compound	method	remark	adsorption energy from the free atom (negative if bound) [eV]
bismuth adatom on iridium (100)	r²SCAN+rVV10	this method missed its lab check on metal adatoms	-5.481
single Pt adatom on clean Ge(100)-p(2×2) with buckled dimers	HSE06+D3(BJ)//r²SCAN+rVV10	the same calculation in r2SCAN+rVV10 missed its lab check on metal adatoms; the adatom is metastable, as it's lower once it enters or rearranges the surface	-4.709
a single Sn adatom on monolayer 1T-PtS2	DFT (PBEsol)	the same calculation in r2SCAN+rVV10 missed its lab check on metal adatoms	-1.950
single F adatom on bare rutile TiO2(110)	DFT (PBEsol)	not checked against measurements; depends on the slab's thickness	-2.962
individual Na adatom on the (2×1) reconstruction of Si(100) with all dimer atoms singly Cl-terminated	HSE06+D3(BJ)//r²SCAN+rVV10	the same calculation in r2SCAN+rVV10 missed its lab check on metal adatoms; may depend on the cell and k-mesh	-2.442
isolated Ta_ad on W(110) (biaxial tension, ε = 3%)	RPBE	the same calculation in r2SCAN+rVV10 missed its lab check on metal adatoms	-6.920
lone tungsten atom on copper (111) carrying 25% of a monolayer of nitrogen	DFT (PBEsol)	the same calculation in r2SCAN+rVV10 missed its lab check on metal adatoms; the adatom is metastable, as it's lower once it enters or rearranges the surface; the added element's arrangement is assumed	-10.85
single Zr adatom on a MoSe2 monolayer	HSE06+D3(BJ)//r²SCAN+rVV10	the same calculation in r2SCAN+rVV10 missed its lab check on metal adatoms; the adatom is metastable, as it's lower once it enters or rearranges the surface	-2.708
isolated W adatom on one Ru layer pseudomorphic with Pt(111)	RPBE	the same calculation in r2SCAN+rVV10 missed its lab check on metal adatoms; the adatom is metastable, as it's lower once it enters or rearranges the surface; the added element's arrangement is assumed	-7.274
individual Ti adatom on the TiN(111) slab whose next-layer N sites are saturated with adsorbed NH	RPBE	the same calculation in r2SCAN+rVV10 missed its lab check on metal adatoms; it has partly or wholly broken a bond of the surface; an idealized termination	-5.716
single W adatom on the Ta(110) surface whose outermost layer is one-quarter Bi	RPBE	the same calculation in r2SCAN+rVV10 missed its lab check on metal adatoms; the adatom is metastable, as it's lower once it enters or rearranges the surface; probably depends on the cell's size; the added element's arrangement is assumed	-5.285
single Co adatom on the Al(111) surface whose outermost layer is one-quarter Si	DFT (PBEsol)	the same calculation in r2SCAN+rVV10 missed its lab check on metal adatoms; the adatom is metastable, as it's lower once it enters or rearranges the surface; it's partly embedded in the top layer; the added element's arrangement is assumed	-5.569
isolated H adatom on the bare Si–O–Si-reconstructed α-quartz SiO2(0001) slab	HSE06+D3(BJ)//r²SCAN+rVV10	not checked against measurements	-0.034